Simulation summary

cubic perovskite SrCrO3 (space group Pm-3m), double counting: following, bands: r2scan, kelvin: 600 / r2SCAN+DMFT at 600 K, paramagnetic / band gap of the paramagnetic state from DMFT: 0.0 eV / largest long-lived local moment of the paramagnet along a single axis from dynamical mean-field theory: 1.66 μB / largest unscreened (instantaneous) local moment along one axis within DMFT: 2.25 μB
cubic Nb-V-Mn compound NbVMn4 (space group #216), double counting: fixed, bands: r2scan, kelvin: 600 / r2SCAN+DMFT at 600 K with a fixed double counting, paramagnetic / band gap of the paramagnetic state from DMFT: 0.0 eV / largest long-lived local moment of the paramagnet along a single axis from dynamical mean-field theory: 0.66 μB / largest unscreened (instantaneous) local moment along one axis within DMFT: 2.14 μB
monoclinic iron aluminum silicide Fe2Al7Si2 (space group #14), double counting: fixed, bands: pbesol, kelvin: 600 / PBEsol+DMFT at 600 K with a fixed double counting, paramagnetic / band gap of the paramagnetic state from DMFT: 0.0 eV / DMFT quasiparticle mass enhancement m*/m_b: 1.13 / Sommerfeld coefficient γ per formula unit from DMFT: 7.8 mJ/(mol K²) / DMFT local moment m_loc on long timescales: 0.09 μB / largest unscreened (instantaneous) local moment along one axis within DMFT: 1.60 μB
tetragonal V-In-Sn compound V9InSn2 (space group #131) / PBEsol+DMFT at 600 K with a fixed double counting, paramagnetic / band gap of the paramagnetic state from DMFT: 0.0 eV / DMFT quasiparticle mass enhancement m*/m_b: 1.58 / Sommerfeld coefficient γ per formula unit from DMFT: 88.0 mJ/(mol K²) / largest unscreened (instantaneous) local moment along one axis within DMFT: 2.05 μB / largest long-lived local moment of the paramagnet along a single axis from dynamical mean-field theory: 0.61 μB
orthorhombic Hf6CrMn3Ga2N2 (space group #46) / r2SCAN+DMFT at 600 K with a fixed double counting, paramagnetic / band gap of the paramagnetic state from DMFT: 0.0 eV / DMFT instantaneous local magnetic moment: 2.62 μB / DMFT local moment m_loc on long timescales: 1.76 μB
Co3Cu5 (space group P4/mmm), double counting: fixed, bands: pbesol, kelvin: 600 / PBEsol+DMFT at 600 K with a fixed double counting, paramagnetic / band gap of the paramagnetic state from DMFT: 0.0 eV / DMFT quasiparticle mass enhancement m*/m_b: 1.96 / Sommerfeld coefficient γ per formula unit from DMFT: 39.3 mJ/(mol K²) / largest long-lived local moment of the paramagnet along a single axis from dynamical mean-field theory: 0.74 μB / largest unscreened (instantaneous) local moment along one axis within DMFT: 1.59 μB
LiMnC (space group P4/nmm), double counting: fixed, bands: pbesol, kelvin: 600 / PBEsol+DMFT at 600 K with a fixed double counting, paramagnetic / band gap of the paramagnetic state from DMFT: 0.0 eV / DMFT quasiparticle mass enhancement m*/m_b: 2.46 / Sommerfeld coefficient γ per formula unit from DMFT: 20.1 mJ/(mol K²) / largest long-lived local moment of the paramagnet along a single axis from dynamical mean-field theory: 1.00 μB / largest unscreened (instantaneous) local moment along one axis within DMFT: 2.14 μB
orthorhombic technetium cobalt boride TcCo2B (space group #63), double counting: fixed, bands: pbesol, kelvin: 600 / PBEsol+DMFT at 600 K with a fixed double counting, paramagnetic / band gap of the paramagnetic state from DMFT: 0.0 eV / DMFT quasiparticle mass enhancement m*/m_b: 1.62 / Sommerfeld coefficient γ per formula unit from DMFT: 20.1 mJ/(mol K²) / largest long-lived local moment of the paramagnet along a single axis from dynamical mean-field theory: 0.41 μB / largest unscreened (instantaneous) local moment along one axis within DMFT: 1.75 μB